Simulation summary

Calculations on the reaction Si-H + CH3OH → Si-OCH3 + H2 of one molecule with one Si-H bond in amorphous hydrogenated silicon carbonitride (a-SiCN:H) containing 39 at.% hydrogen (Si36N22C28H54 model) (at one 1.49 Å bond picked for a low transition state, with the attacked Si bonded to 1 H, 2 N and 1 C, and the leaving H to 1 Si, in the product) with r2SCAN+rVV10 (remark: the glass is a bond-switching model) yield a r(Si_attacked–O_molecule) of 1.66 angstrom.

With r2SCAN+rVV10, we obtain for the reaction Si-CH3 + CH3OH → Si-OCH3 + CH4 of one molecule with one Si-CH3 bond in organosilicate glass (SiCOH) with CH3/Si = 2/3 (Si27C18O45H54 model) (final state of the reaction at one representative bond, initial d(Si–C) = 1.83 Å, attacked Si bound to 3 O + 1 C, leaving C to 3 H + 1 Si, initial angles to the bond at C = 109°, 111°, 112°) (remark: the glass is a bond-switching model) a r(Si_attacked–O_molecule) of 1.62 angstrom.